Computed values

CH₃CH₂I* → C₂H₅* + I* on Ru(0001) was studied in optB88-vdW//rev-vdW-DF2 (remark: not checked against measurements), where its reaction energy E_rxn, non-interacting separate adsorbates equals -1.51 eV. Within rev-vdW-DF2//r2SCAN+rVV10, the reaction CH2* → CH* + H* (decomposition of an adsorbed fragment; the group's H moves to a surface Si atom that is two bonds from its site) bridging the two atoms of one dimer (Si and Si) on otherwise clean Si(001)-2×1 (2.36 nm² cell) (remark: not checked against measurements) is found to have an energy of reaction of 0.54 eV. the fragmentation of surface-bound Mo(NH)(CO)2 into surface-bound Mo(CO)2 and NH on the (001) face of beta-Mo2N terminated by molybdenum and nitrogen was studied in rev-vdW-DF2 (remark: this method puts whole depositions too far uphill; the surface itself rearranges), where its reaction energy E_rxn, non-interacting separate adsorbates equals -0.48 eV. The etch step *IrF4 + *F → IrF5(g) (the Ir is an adatom, and takes F from the terrace) on (111) surface of iridium carrying 3.9 F per nm² on the terrace (1.02 nm² cell) was studied in r2SCAN+rVV10 (remark: not checked against measurements; the open-shell product is less sure), where its E_rxn to the isolated products equals 4.13 eV, its desorption energy of the product molecule equals 3.86 eV and its desorption energy of the gaseous product from its lowest adsorbed form found equals 3.97 eV. Within r2SCAN+rVV10, the reaction O-H* + acetone → O-(acetone·H)* on amorphous SiO₂ with 4.1×10¹⁴ OH/cm² (1.45 nm² cell) (remark: not checked against measurements; one patch of a glass that a learned potential made; the slab has a lower form) is found to have an adsorbed-product state energy with respect to the isolated reactants (with annealing of the surface) of -0.64 eV. the reaction BF2* → BF* + F* on Rh(111) was studied in RPBE//rev-vdW-DF2 (remark: not checked against measurements), where its reaction energy E_rxn, non-interacting separate adsorbates equals 0.64 eV. The reaction C5H9O2* + H2 → tBuCOOH + H* at a full inhibitor layer of pivalic acid (bound by tBuCOOH + NH2* → C5H9O2* + NH3; 3.4 per nm²) on amorphous Si₃N₄ with surface densities of 4.3 NH₂ and 4.3 NH per nm² (1.16 nm² cell) was studied in ωB97M-V//r2SCAN+rVV10 (remark: r2SCAN+rVV10 missed its lab check on layers' densities and losses; its edge-sharing tetrahedra may be unusually reactive; one patch of a glass that a learned potential made; the slab has a lower form), where its energy of the adsorbed products relative to the separated reactants equals 0.24 eV, its overall reaction energy, separated reactants to separated products equals 1.27 eV and its desorption energy E_des of the gas-phase product equals 1.03 eV. The reaction Si-OH + NH3 → Si-NH2 + H2O of one molecule with one Si-OH bond in amorphous Si₃₆O₇₅H₆ cell representing SiO₂ with one OH per six silicon atoms (mean over 3 typical bonds) was studied in PBE0-D3(BJ) on r2SCAN+rVV10 geometries (remark: the same calculation in r2SCAN+rVV10 missed its lab check on reaction energies; the glass is a bond-switching model), where its final-state energy relative to the free reactant molecule and pristine glass (by-product in the gas phase, negative if exoergic) equals 0.41 eV. Within RPBE//rev-vdW-DF2, the reaction NbCp(CO)3* → NbCp(CO)2* + CO* on Si-terminated NbSi2(10-12) (remark: this method puts whole depositions too far uphill; the surface itself rearranges) is found to have a reaction energy E_rxn, non-interacting separate adsorbates of -0.55 eV. Within optB88-vdW//rev-vdW-DF2, the dissociation of adsorbed CO₂ into adsorbed CO and O on C-precovered Mo(110) (5.3 C atoms per nm²) (1.12 nm² cell) (remark: not checked against measurements; the surface itself rearranges; the layer rearranges into a lower form than its reference; the layer has a lower arrangement that the search missed) is found to have a reaction energy E_rxn, non-interacting separate adsorbates of -1.32 eV. Within optB88-vdW//rev-vdW-DF2, TiHNCl* → TiHN* + Cl* on N/Ti-terminated TiN(100) (remark: this method puts whole depositions too far uphill) is found to have a reaction energy E_rxn, non-interacting separate adsorbates of 1.25 eV. the reaction Cu(acac)* → Cu(CH3C(O)CHC(CH2)O)* + H* on Cu(111) (acac: acetylacetonate) was studied in rev-vdW-DF2 (remark: this method puts whole depositions too far uphill), where its reaction energy E_rxn, non-interacting separate adsorbates equals 0.59 eV. Within RPBE//rev-vdW-DF2, the reaction SiF2I2* → SiFI2* + F* on Si-terminated tetragonal WSi2(112) (remark: not checked against measurements; the surface itself rearranges) is found to have a reaction energy E_rxn, non-interacting separate adsorbates of -1.21 eV. Within r2SCAN on r2SCAN+rVV10 geometries, the reaction Si-CH3 + CH3OH → Si-OCH3 + CH4 of one molecule with one Si-CH3 bond in organosilicate glass (SiCOH) with CH3/Si = 2/3 (Si₂₇C₁₈O₄₅H₅₄ model) (at one 1.83 Å bond picked as typical, with the attacked Si bonded to 3 O and 1 C, and the leaving C to 3 H and 1 Si at angles of 109°, 111° and 112° to the bond) (remark: the same calculation in r2SCAN+rVV10 missed its lab check on reaction energies; the glass is a bond-switching model) is found to have a final-state energy relative to the free reactant molecule and pristine glass (by-product in the gas phase, negative if exoergic) of -1.21 eV. The reaction C4H9S* → C4H9* + S* at a full inhibitor layer of butanethiol (bound by BuSH → C4H9S* + ½ H2; 6.1 per nm²) on clean Co(0001) surface (1.47 nm² cell) was studied in rev-vdW-DF2//r2SCAN+rVV10 (remark: r2SCAN+rVV10 missed its lab check on layers' densities and losses; other bonds change too; the products may lie far above their lowest places), where its E_rxn, adsorbed final state equals 0.88 eV. Within RPBE//rev-vdW-DF2, the fragmentation of surface-bound SiIN(C(CH₃)(NCH₃))(CH₃) into SiI and N,N'-dimethylacetamidinate (Me-amd) adsorbates on δ-Ni₂Si(100) with nickel termination (lattice constants b < a < c) (Me-amd: N,N'-dimethylacetamidinate) (remark: not checked against measurements; an adsorbate has partly split; a bond is so stretched that an adsorbate may be little more than its pieces) is found to have a reaction energy E_rxn, non-interacting separate adsorbates of 0.13 eV. Within PBE0-D3(BJ) on r2SCAN+rVV10 geometries, the reaction Si-H + H2O → Si-OH + H2 of one molecule with one Si-H bond in hydrogenated amorphous silicon (a-Si:H) containing 10% hydrogen (H₁₂Si₁₀₈ supercell) (at one 1.5 Å bond picked for a low product, with the attacked Si bonded to 1 H and 3 Si, and the leaving H to 1 Si) (remark: the same calculation in r2SCAN+rVV10 missed its lab check on reaction energies; a learned potential made the glass; some cells of the glass have a lower form) is found to have a final-state energy relative to the free reactant molecule and pristine glass (by-product in the gas phase, negative if exoergic) of -0.55 eV. Within r2SCAN+rVV10, the reaction HfCp(NMe2)3 → C11H22HfN3* + H* (by C-H scission; HfCp(NMe2)3 = (cyclopentadienyl)tris(dimethylamido)hafnium) on clean W(110) surface (1.13 nm² cell) (remark: not checked against measurements) is found to have an energy of the adsorbed products relative to the separated reactants of -4.35 eV. The reaction O-H* + MoO2(acac)2 → O-MoO2(acac)* + Hacac (MoO2(acac)2 = bis(acetylacetonato)dioxomolybdenum) on OH-terminated a-MoO₃ (4.1 OH/nm²) as a model for molybdenum native oxide (1.46 nm² cell) was studied in rev-vdW-DF2//r2SCAN+rVV10 (remark: not checked against measurements; a structure isn't fully relaxed; one patch of a glass that a learned potential made), where its overall reaction energy, separated reactants to separated products equals -0.52 eV and its desorption energy E_des of the gas-phase product equals 0.48 eV. Within RPBE//rev-vdW-DF2, the surface reaction SiHI(a) → SiI(a) + H(a) on the Si termination of TiSi(210) (unit cell axes b < c < a) (remark: not checked against measurements) is found to have a reaction energy E_rxn, non-interacting separate adsorbates of 0.29 eV. SiI₃N(CH₃)₂* → N(CH₃)₂* + SiI₃* on the Si-terminated ZrSi₂(021) surface (c < a < b) was studied in rev-vdW-DF2 (remark: not checked against measurements), where its reaction energy E_rxn, non-interacting separate adsorbates equals -1.38 eV. the elementary step CH₂C* → CH₂* + C* on RuAl(100) with Al termination was studied in RPBE//rev-vdW-DF2 (remark: not checked against measurements), where its reaction energy E_rxn, non-interacting separate adsorbates equals 0.34 eV. Within RPBE//rev-vdW-DF2, cleavage of hydrogen from surface-bound CH₂C, with CHC and H both staying adsorbed, on θ-CuAl₂(001) terminated by aluminum (remark: not checked against measurements; the surface itself rearranges) is found to have a reaction energy E_rxn, non-interacting separate adsorbates of 0.89 eV. The reaction [C5H7O2]* + MoCl5 → Cl* + [C5H7O2]MoCl4* at a full inhibitor layer of acetylacetone (enol) (bound by Hacac + OH* → C5H7O2* + H2O; 3.1 per nm²), less one molecule per cell, on amorphous Ta2O5 with 4.7 OH per nm² (1.27 nm² cell) was studied in HSE06-D3(BJ)//r2SCAN+rVV10 (remark: not checked against measurements; in the adsorbed product the ligand only bridges to the surface; one patch of a glass that a learned potential made; the slab has a lower form), where its energy of the adsorbed products relative to the separated reactants equals -1.03 eV.